DFT results

r²SCAN run on Hg₂CdSSe₂ (Cmc2₁) finished: lattice parameter a = 12.90 Å, unit-cell edge length b = 7.442 Å, lattice parameter c = 7.026 Å, D_calc = 6.928 g/cm^3, average nearest-neighbor distance = 2.593 Å
r²SCAN run on vanadium(III) sulfide (R-3c) finished: lattice parameter a = 5.686 Å, lattice parameter c = 16.66 Å, D_calc = 4.230 g/cm^3, average nearest-neighbor distance = 2.332 Å, minimum distance from V to its nearest neighbors = 2.332 Å, maximum first-shell bond length around vanadium = 2.381 Å; vs lab value: V2S3 (phase not stated): density = 4.7 g/cm³ (specific gravity)